crystal & symmetry & case & theory & result \\
\hline
ScNi4Cu & F-43m & at 4 GPa & HSE06 & theoretical E_g 0.0 eV \\
tetragonal Al1 Co1 Mn1 & P4/nmm & - & vdW-DF & density of states within about 0.2 eV of the Fermi energy 0.862 states/eV per atom; near-E_F spin polarization -32.03 %; maximum atom-resolved spin moment 1.307 Bohr magnetons \\
monoclinic As2 Lu1 Na1 O7 & C2 & - & DD-RSH-CAM & theoretical smallest direct gap 8.240 eV \\
tetragonal Au1 Pd1 Sc2 & P4/mmm & - & HSE06 & elastic stiffness coefficient c13 91.70 GPa; elastic stiffness coefficient c33 158.4 GPa; elastic stiffness coefficient c44 45.77 GPa; Poisson's ratio (Voigt–Reuss–Hill average) 0.335; polycrystalline longitudinal sound velocity 4.445 km/s; S-wave velocity of the polycrystalline material 2.213 km/s \\